Within r²SCAN+rVV10, P6/mmm ZrB2(10-11) on F-43m GaP(110) is found to have a shortest distance across of 1.95 Å and an interface dipole of -0.489 eV.
Within r²SCAN+rVV10, a film of Pt(110) on LaTaO$_4$(100) is found to have a shortest distance across of 2.07 Å and an interface dipole of 1.95 eV.
P63/mmc Ru(10-10) on P4mm PbTiO3(100) was studied in r²SCAN+rVV10, where its shortest distance across equals 2.09 Å and its interface dipole equals 0.739 eV.
a film of hexagonal GaN(10$\bar{1}$0) on SiO$_2$(001) [P4$_1$2$_1$2] was studied in r²SCAN+rVV10, where its shortest distance across equals 1.75 Å.
Pbam Y4C5(100) on Fm-3m KH(110) was studied in r²SCAN+rVV10, where its shortest distance across equals 2.23 Å and its interface dipole equals 2.26 eV.
a film of CsCl(110) on Cu$_2$O(110) was studied in r²SCAN+rVV10, where its shortest distance across equals 2.15 Å.
Within r²SCAN+rVV10, a film of TaB(010) on BP(100) is found to have a shortest distance across of 1.83 Å and an interface dipole of 0.357 eV.
Within r²SCAN+rVV10, P4/mmm PdHg(110) on R-3 BaSnF6(11-20) is found to have a shortest distance across of 2.66 Å and an interface dipole of 0.214 eV.
Within r²SCAN+rVV10, P63/mmc Ti(10-11) on Pm-3m CsCl(110) is found to have a shortest distance across of 2.60 Å and an interface dipole of 2.89 eV.
a film of IrO$_2$(110) on KZnF$_3$(100) was studied in r²SCAN+rVV10, where its shortest distance across equals 1.92 Å and its interface dipole equals 0.905 eV.
a film of TiIr$_3$(110) on SnO$_2$(110) was studied in r²SCAN+rVV10, where its shortest distance across equals 1.89 Å and its interface dipole equals -1.76 eV.
a film of NbIr$_3$(110) on BeTe(110) was studied in r²SCAN+rVV10, where its shortest distance across equals 2.16 Å and its interface dipole equals 0.708 eV.
Within r²SCAN+rVV10, a film of TiN(100) on Sr$_2$B$_2$O$_5$(001) is found to have a shortest distance across of 2.09 Å and an interface dipole of 1.59 eV.
a film of MoC(10$\bar{1}$0) on In$_2$O$_3$(110) was studied in r²SCAN+rVV10, where its shortest distance across equals 1.34 Å and its interface dipole equals 1.18 eV.
Within r²SCAN+rVV10, a film of KMgF$_3$(100) on SrBi$_2$Ta$_2$O$_9$(100) is found to have a shortest distance across of 2.05 Å.
Within r²SCAN+rVV10, Cmcm YGe3(021) on Pnma MoO3(100) is found to have a shortest distance across of 1.85 Å and an interface dipole of -2.02 eV.
Within r²SCAN+rVV10, Fd-3m MgCu2(100) on Fm-3m CaO(100) is found to have a shortest distance across of 2.03 Å and an interface dipole of 1.94 eV.
Within r²SCAN+rVV10, Pnnm CuSe2(010) on Pmc21 AlGaN2(100) [wurtzite (11-20)], fit 2 is found to have a shortest distance across of 2.06 Å and an interface dipole of 0.0906 eV.
Within r²SCAN+rVV10, the P-62m Pd2Si(11-21)/R-3m LiCoO2(0001) interface is found to have a shortest distance across of 2.74 Å and an interface dipole of 2.79 eV.
Within r²SCAN+rVV10, a film of FeCo(110) on BaSnO$_3$(100), lattice match 2 is found to have a shortest distance across of 2.11 Å and an interface dipole of 1.15 eV.
Within r²SCAN+rVV10, a film of TaN(10$\bar{1}$0) [P$\bar{6}$m2] on AlAs(110) is found to have a shortest distance across of 1.93 Å and an interface dipole of 0.705 eV.
I4/mmm In(101) on Pm-3m KZnF3(100) was studied in r²SCAN+rVV10, where its shortest distance across equals 2.69 Å and its interface dipole equals -0.160 eV.
a film of Ta$_3$Al$_2$C(110) on SnO$_2$(110) was studied in r²SCAN+rVV10, where its shortest distance across equals 1.76 Å and its interface dipole equals -1.99 eV.
Within r²SCAN+rVV10, a film of Ti$_2$GaC(0001) on MgO(100) is found to have a shortest distance across of 2.39 Å and an interface dipole of 2.86 eV.
Within r²SCAN+rVV10, a film of Au(100) on ZnGa$_2$S$_4$(100), lattice match 2 is found to have a shortest distance across of 2.40 Å and an interface dipole of -0.874 eV.
Within r²SCAN+rVV10, a film of LaNi$_2$(100) on AlN(11$\bar{2}$0) is found to have a shortest distance across of 1.90 Å and an interface dipole of -0.627 eV.
a film of FeAl$_3$Si$_2$(001) on BaSnO$_3$(110), lattice match 2 was studied in r²SCAN+rVV10, where its shortest distance across equals 1.75 Å and its interface dipole equals 0.536 eV.
Within r²SCAN+rVV10, a film of AlPO$_4$(0001) on SiO$_2$(101) [P4$_1$2$_1$2] is found to have a shortest distance across of 1.66 Å.
a film of Ag$_2$F(10$\bar{1}$0) on MoO$_3$(100) was studied in r²SCAN+rVV10, where its shortest distance across equals 2.29 Å and its interface dipole equals -1.68 eV.
Cmcm Hf3AlN(001) on Fd-3m C(100), fit 3 was studied in r²SCAN+rVV10, where its shortest distance across equals 2.02 Å.
a film of Mo(100) on LiCl(100) was studied in r²SCAN+rVV10, where its shortest distance across equals 2.64 Å and its interface dipole equals 1.19 eV.
a film of Co$_2$FeAl(110) on CaF$_2$(110), lattice match 2 was studied in r²SCAN+rVV10, where its shortest distance across equals 1.89 Å and its interface dipole equals 2.27 eV.